Computed values

Calculations on orthorhombic cobalt monosilicide (space group No. 62) with SCAN yield a density of states within about 0.4 eV of the Fermi level of 0.459 states/eV per atom.
With r²SCAN+SOC, we obtain for orthorhombic SrCaAu$_{2}$Zn$_{2}$ (space group No. 26) (1:1 superlattice) a density of states within about 0.4 eV of the Fermi level of 0.520 states/eV per atom.
Calculations on BaNiS3 (space group P63/mmc) with v2-sregTM (remark: doubtful: the average over energy may be far from the value at the Fermi level itself, and can even change the other way) yield a density of states within about 0.4 eV of the Fermi level of 0.396 states/eV per atom.
Calculations on rhombohedral TaSeS (space group No. 166) (4:4 superlattice) with r²SCAN-L yield a density of states within about 0.4 eV of the Fermi level of 0.496 states/eV per atom.
Calculations on monoclinic Zr$_{2}$PtCo$_{3}$Si$_{2}$Ge$_{2}$ (space group No. 6) (2:2 superlattice) with r2SCAN yield a density of states within about 0.4 eV of the Fermi level of 0.479 states/eV per atom.
Calculations on orthorhombic MnFeIr$_{4}$Co$_{2}$ (space group No. 47) (1:1 superlattice) with HISS yield a density of states within about 0.4 eV of the Fermi level of 0.512 states/eV per atom, a spin polarisation near the Fermi level of 23.87 % and a largest spin moment on one atom of 3.799 μB.
Calculations on orthorhombic ordered Cd$_{0.5}$Hg$_{0.5}$O (space group No. 51) (1:1 superlattice) with mBEEF yield a density of states within about 0.4 eV of the Fermi level of 0.152 states/eV per atom.
With HSE12, we obtain for Pt2Pd2Fe3Co3 (space group Pmm2) (1 + 1 superlattice) a density of states within about 0.4 eV of the Fermi level of 0.289 states/eV per atom, a spin polarisation near the Fermi level of -31.87 % and a largest spin moment on one atom of 3.539 μB.
With revTPSS, we obtain for orthorhombic NbNi (space group No. 51) a density of states within about 0.4 eV of the Fermi level of 0.988 states/eV per atom.
With MGGAC, we obtain for orthorhombic MnNiN (space group No. 18) (2:2 superlattice) a density of states within about 0.4 eV of the Fermi level of 0.528 states/eV per atom, a spin polarisation near the Fermi level of 9.18 % and a largest spin moment on one atom of 2.694 μB.
With r2SCAN, we obtain for tetragonal LaAuIn$_{3}$ (space group No. 107) a density of states within about 0.4 eV of the Fermi level of 0.304 states/eV per atom.
With r2SCAN, we obtain for orthorhombic K$_{2}$Ga$_{2}$O$_{2}$TeS (space group No. 25) (3:3 superlattice) (remark: doubtful: the k-mesh, or the interpolation on it, may be too coarse) a density of states within about 0.4 eV of the Fermi level of 0.146 states/eV per atom.
With HSE06, we obtain for hexagonal Au$_{2}$InSn (space group No. 187) (3:3 superlattice) a density of states within about 0.4 eV of the Fermi level of 0.310 states/eV per atom.
With HSE06, we obtain for Hf2AgN (space group P63/mmc) a density of states within about 0.4 eV of the Fermi level of 0.328 states/eV per atom.
With MGGAC, we obtain for Ti3Au (space group P4/mmm) a density of states within about 0.4 eV of the Fermi level of 0.907 states/eV per atom.
With AM05, we obtain for NiAgIn4 (space group P4/mbm) (2 + 2 superlattice) a density of states within about 0.4 eV of the Fermi level of 0.436 states/eV per atom.
Calculations on Ti3Ag3Pt2 (space group R-3m) (2 + 2 superlattice) with LDA (remark: doubtful) yield a density of states within about 0.4 eV of the Fermi level of 1.031 states/eV per atom.
With r2SCAN, we obtain for orthorhombic ordered TiSi$_{0.5}$Ge$_{0.5}$ (space group No. 26) (1:1 superlattice) a density of states within about 0.4 eV of the Fermi level of 0.383 states/eV per atom.
With OFR2, we obtain for orthorhombic MoAsP (space group No. 29) (2:2 superlattice) a density of states within about 0.4 eV of the Fermi level of 0.248 states/eV per atom.
With LDA, we obtain for IrGe (space group P63/mmc) a density of states within about 0.4 eV of the Fermi level of 0.367 states/eV per atom.
Calculations on orthorhombic SrAuSn$_{2}$ (space group No. 63) with r2SCAN yield a density of states within about 0.4 eV of the Fermi level of 0.314 states/eV per atom.
With MVS, we obtain for LaSmMn2Ga2 (space group P4mm) (1 + 1 superlattice) a density of states within about 0.4 eV of the Fermi level of 1.101 states/eV per atom, a spin polarisation near the Fermi level of 39.04 % and a largest spin moment on one atom of 5.439 μB.
With PBEsol, we obtain for RuNi (space group P4/nmm) a density of states within about 0.4 eV of the Fermi level of 1.327 states/eV per atom.
Calculations on hexagonal TaPt$_{3}$ (space group No. 187) with r2SCAN yield a density of states within about 0.4 eV of the Fermi level of 0.621 states/eV per atom.
With HSE06, we obtain for orthorhombic Sc$_{2}$Zr$_{3}$Ti$_{3}$P$_{4}$ (space group No. 25) (1:1 superlattice) a density of states within about 0.4 eV of the Fermi level of 0.552 states/eV per atom.
With vdW-DF2, we obtain for trigonal LaScPd$_{2}$In$_{2}$ (space group No. 164) a density of states within about 0.4 eV of the Fermi level of 0.768 states/eV per atom.
With HSE06, we obtain for tetragonal Sc$_{6}$Ru$_{4}$FeCo (space group No. 123) (1:1 superlattice) (remark: doubtful) a density of states within about 0.4 eV of the Fermi level of 0.367 states/eV per atom.
Calculations on orthorhombic VRh (space group No. 65) with r2SCAN yield a density of states within about 0.4 eV of the Fermi level of 0.752 states/eV per atom.
Calculations on tetragonal ordered PdAl$_{0.5}$Ga$_{0.5}$ (space group No. 123) (1:1 superlattice) with PBEsol yield a density of states within about 0.4 eV of the Fermi level of 0.361 states/eV per atom, a shear modulus (Hill average) of 39.35 GPa, a Young's modulus (Hill average) of 109.3 GPa, a Poisson's ratio (Hill average) of 0.389, a longitudinal speed of sound in a polycrystal of 4.890 km/s and a transverse speed of sound in a polycrystal of 2.085 km/s.
With r2SCAN, we obtain for cubic Hf$_{3}$Si (space group No. 223) a density of states within about 0.4 eV of the Fermi level of 1.009 states/eV per atom.
With HSE06, we obtain for monoclinic VWIr$_{4}$ (space group No. 10) (1:1 superlattice) a density of states within about 0.4 eV of the Fermi level of 0.691 states/eV per atom.
Calculations on A15 Cr$_{3}$Ge with PBEsol yield a density of states within about 0.4 eV of the Fermi level of 0.752 states/eV per atom.